At the PBEsol (partly with r²SCAN force constants) + T-matrix and Boltzmann transport level, zinc in an interstitial position in 4H-silicon carbide (4H phase, 1 × 10^20 cm^-3 of defects with charge +2, ignoring scattering by free carriers, mean over crystal directions) (remark: the same calculation in r2SCAN missed its lab check on dopants that give free carriers; the defect's scattering is probably a little low) shows a lattice thermal conductivity at 300 K (free paths limited by boundaries to 20 nm) of 22.6 W/(m K), a lattice thermal conductivity at 300 K (free paths limited by boundaries to 100 nm) of 45.1 W/(m K) and a lattice thermal conductivity at 300 K (free paths limited by boundaries to 1000 nm) of 77.5 W/(m K).